{"formula": "FeI2", "sg": "P-3m1", "case": "sheet, 2 layers", "xc": "rev-vdW-DF2", "remark": "not the ground state", "density of states within about 0.2 eV of the Fermi level [states/eV per atom]": 1.105, "spin polarisation near the Fermi level [%]": -96.76, "largest spin moment on one atom [μB]": 3.361}
{"formula": "AuIn4 (110) surface", "sg": "Ccce", "case": "film 11.1 angstroms in thickness", "xc": "WC", "remark": "doubtful", "density of states within about 0.2 eV of the Fermi level [states/eV per atom]": 0.362}
{"formula": "CsCl-type CoFe", "xc": "GGA-PBE", "density of states within about 0.2 eV of the Fermi level [states/eV per atom]": 0.748, "mean Fermi velocity [10⁵ m/s]": 3.745, "spin polarisation near the Fermi level [%]": -58.19, "largest spin moment on one atom [μB]": 2.742, "experiment": "ordered moment 2.8 μB (for Fe, ordered alloy, approximate, neutron diffraction and magnetization)"}
{"formula": "MoFeGa (100) surface", "sg": "I4mm", "case": "film 5.7 angstroms in thickness", "xc": "GGA-PBEsol", "remark": "doubtful", "density of states within about 0.2 eV of the Fermi level [states/eV per atom]": 1.205}
{"formula": "rock-salt TiN", "sg": "Fm-3m", "case": "(110) surface, 9.0 Å film", "xc": "GGA-PBE", "density of states within about 0.2 eV of the Fermi level [states/eV per atom]": 0.405}
{"formula": "RuNiAl2 (110) surface", "sg": "P4/mmm", "case": "film 8.4 angstroms in thickness", "xc": "vdW-DF-cx", "density of states within about 0.2 eV of the Fermi level [states/eV per atom]": 0.539}
{"formula": "HfSn2", "case": "slab model of the (0001) surface, approx. thickness 13 Å, Pb instead of the outermost Sn", "xc": "vdW-DF-C09", "density of states within about 0.2 eV of the Fermi level [states/eV per atom]": 0.666}
{"formula": "AgIn", "case": "slab model of the (100) surface, about 7 Å thick, orientation given in the ordered crystal's axes, with bismuth in place of the outermost indium", "xc": "rev-vdW-DF2", "remark": "doubtful: this method may have relaxed the cell to another structure than the given one", "density of states within about 0.2 eV of the Fermi level [states/eV per atom]": 0.620}
{"formula": "Ti5AlI2", "sg": "I4/mmm", "case": "2D sheet, thickness 1 layer", "xc": "PBE+D3(BJ)", "density of states within about 0.2 eV of the Fermi level [states/eV per atom]": 1.019}
{"formula": "NbN", "case": "(10-10) film, about 10 Å thick, with Ta for the outermost Nb", "xc": "r²SCAN", "density of states within about 0.2 eV of the Fermi level [states/eV per atom]": 0.417}
{"formula": "ordered In0.5Ga0.5Se (110) surface", "sg": "P4/mmm", "case": "film 11.5 angstroms in thickness", "xc": "GGA-PBE", "density of states within about 0.2 eV of the Fermi level [states/eV per atom]": 0.401}
{"formula": "FeNiB2 (010) surface", "sg": "Amm2", "case": "film 5.7 angstroms in thickness", "xc": "GGA-PBEsol", "density of states within about 0.2 eV of the Fermi level [states/eV per atom]": 0.529, "spin polarisation near the Fermi level [%]": -25.70, "largest spin moment on one atom [μB]": 1.760}
{"formula": "Ta2NbC3", "sg": "P-3m1", "xc": "rev-vdW-DF2", "density of states within about 0.2 eV of the Fermi level [states/eV per atom]": 0.302}
{"formula": "face-centered cubic Li (001) surface", "case": "film 17.2 angstroms in thickness", "xc": "LDA", "density of states within about 0.2 eV of the Fermi level [states/eV per atom]": 0.499}
{"formula": "Co2HfSi2 (100) surface", "sg": "I4/mmm", "case": "film 7.4 angstroms in thickness", "xc": "PW91", "density of states within about 0.2 eV of the Fermi level [states/eV per atom]": 0.969}
{"formula": "TiMoN2 (11-20) surface", "sg": "P-6m2", "case": "film 4.3 angstroms in thickness", "xc": "LDA", "density of states within about 0.2 eV of the Fermi level [states/eV per atom]": 0.868}
{"formula": "Zr", "sg": "Fm-3m", "xc": "GGA-PBE", "density of states within about 0.2 eV of the Fermi level [states/eV per atom]": 1.519, "mean Fermi velocity [10⁵ m/s]": 4.773}
{"formula": "PbSnSe3", "sg": "P3m1", "case": "2D sheet, thickness 1 layer", "xc": "rev-vdW-DF2", "density of states within about 0.2 eV of the Fermi level [states/eV per atom]": 0.354}
{"formula": "TaWGe2Si2 (010) surface", "sg": "Amm2", "case": "film 9.3 angstroms in thickness", "xc": "r²SCAN", "density of states within about 0.2 eV of the Fermi level [states/eV per atom]": 0.515}
{"formula": "CuSeS (100) surface", "sg": "Pca2_1", "case": "film 6.0 angstroms in thickness", "xc": "WC", "density of states within about 0.2 eV of the Fermi level [states/eV per atom]": 0.892}
{"formula": "MoNi", "case": "(101) film, about 11 Å thick ({111} on the underlying cubic axes), with Pt for the outermost Ni", "xc": "LDA", "density of states within about 0.2 eV of the Fermi level [states/eV per atom]": 1.047}
{"formula": "ordered TiSi0.5Ge0.5 (100) surface", "sg": "C2/m", "case": "film 6.5 angstroms in thickness", "xc": "r²SCAN", "density of states within about 0.2 eV of the Fermi level [states/eV per atom]": 0.594}
{"formula": "fluorite-type CoSi2 (111) surface", "case": "film 12.3 angstroms in thickness", "xc": "AM05", "density of states within about 0.2 eV of the Fermi level [states/eV per atom]": 0.523}
{"formula": "Ba3Al2Si2 (010) surface", "sg": "Immm", "case": "film 10.2 angstroms in thickness", "xc": "r²SCAN", "density of states within about 0.2 eV of the Fermi level [states/eV per atom]": 0.639}
{"formula": "Ru", "sg": "Fm-3m", "xc": "r²SCAN", "density of states within about 0.2 eV of the Fermi level [states/eV per atom]": 1.070, "mean Fermi velocity [10⁵ m/s]": 6.900}
{"formula": "ScAg2 (110) surface", "sg": "I4/mmm", "case": "film 12.6 angstroms in thickness", "xc": "GGA-PBE", "density of states within about 0.2 eV of the Fermi level [states/eV per atom]": 0.665}
{"formula": "NiAl2 (001) surface", "sg": "Immm", "case": "film 12.0 angstroms in thickness", "xc": "r²SCAN", "density of states within about 0.2 eV of the Fermi level [states/eV per atom]": 0.459}
{"formula": "AgCuSn", "case": "(001) film, about 13 Å thick, with Sb for the outermost Sn", "xc": "r2SCAN+D3(BJ)", "remark": "doubtful", "density of states within about 0.2 eV of the Fermi level [states/eV per atom]": 0.332}
{"formula": "Zr3Si2 (100) surface", "sg": "P4/mbm", "case": "film 10.7 angstroms in thickness", "xc": "LDA", "density of states within about 0.2 eV of the Fermi level [states/eV per atom]": 1.020}
{"formula": "PdNiSi2", "sg": "P21", "xc": "GGA-PBEsol", "density of states within about 0.2 eV of the Fermi level [states/eV per atom]": 0.308}
{"formula": "TiNiSi2 (100) surface", "sg": "Pmn2_1", "case": "film 7.6 angstroms in thickness", "xc": "GGA-PBEsol", "density of states within about 0.2 eV of the Fermi level [states/eV per atom]": 0.454}
{"formula": "Ag (100) surface", "sg": "C2/m", "case": "film 8.8 angstroms in thickness", "xc": "GGA-PBEsol", "density of states within about 0.2 eV of the Fermi level [states/eV per atom]": 0.338}